Simulation summary

HSE06 on r2SCAN geometries predicts that Ge_Si at the Si core of the 90° Shockley partial dislocation in SiC (F-43m, No. 216) (Burgers vector 1/6⟨112⟩, line along ⟨110⟩, glide plane (111), core structure: glide set, with the double-period reconstruction, one defect per 12.3 Å of line) (remark: not checked against measurements) has a most stable charge state (at the core, Fermi level at mid-gap) of 0.00 e and a most stable charge state (in the bulk, Fermi level at mid-gap) of 0.00 e. HSE06 on r2SCAN geometries gives N on As's site at the As core of the perfect 60° dislocation in GaAs (F-43m) (Burgers vector 1/2⟨110⟩, line along ⟨110⟩, glide plane (111), core structure: glide set, with a 5/7 ring and a single period, one defect per 16.0 Å of line) (remark: not checked against measurements) a most stable charge state (at the core, Fermi level at mid-gap) of 0.00 e and a most stable charge state (in the bulk, Fermi level at mid-gap) of 0.00 e. HSE06 on r2SCAN geometries gives Cu_Ge at the 90° Shockley partial in Ge (Fd-3m, No. 227) (Burgers vector 1/6⟨112⟩, line along ⟨110⟩, glide plane (111), core structure: glide set, with the single-period reconstruction, one defect per 16.1 Å of line) (remark: not checked against measurements; an electronic state is unsure) a most stable charge state (at the core, Fermi level at mid-gap) of -1 e, a most stable charge state (in the bulk, Fermi level at mid-gap) of -2 e, a transition level above the bulk valence band (+1/0, in the bulk) of 0.02 eV, a transition level above the bulk valence band (0/-1, in the bulk) of 0.10 eV, a transition level above the bulk valence band (-1/-2, in the bulk) of 0.36 eV and a transition level above the bulk valence band (-2/-3, in the bulk) of 0.55 eV.